crystal & symmetry & system & method & result & expt. \\
\hline
Ca$_2$In$_6$Cd & P$\bar{3}$m1, No. 164 & - & MACE-MPA-0 (machine-learned potential) & formation energy -0.26 eV per atom & - \\
SrGa$_2$ & P6/mmm, No. 191 & - & DFT (r2SCAN) & lattice constant a 4.307 Å; lattice constant c 4.790 Å; density 4.899 g/cm³; mean distance to the nearest neighbour 2.809 Å; shortest distance from Sr to its first shell of neighbours 3.452 Å; longest distance from Sr to its first shell of neighbours 3.452 Å & a = 4.344, c = 4.732 Å (AlB2 type) \\
Mg$_2$YPO$_6$ & R3, No. 146 & - & rSCAN & formation energy -2.90 eV per atom & - \\
Co$_4$AgCu & Amm2, No. 38 & - & r²SCAN+rVV10 & density of states within about 0.2 eV of the Fermi level 0.651 states/eV per atom; spin polarisation near the Fermi level -58.41 %; largest spin moment on one atom 2.023 μB & - \\
Sc4Al3N7 & R3m & - & DFT (PBEsol) & volume 9.9 Å³ per atom & - \\
WMo2S6 & - & sheet, +1.5% biaxial strain in its plane & DFT (PBEsol) & electron effective mass 0.37 electron masses & - \\
TaPbSe$_2$ & P6$_3$/mmc, No. 194 & - & DFT (r2SCAN) & elastic constant C33 150.8 GPa; elastic constant C44 7.12 GPa; Poisson's ratio (Hill average) 0.331 & - \\
C$_4$H$_{10}$Te & P1, No. 1 & - & MS-PBEl & electron effective mass 0.84 electron masses & - \\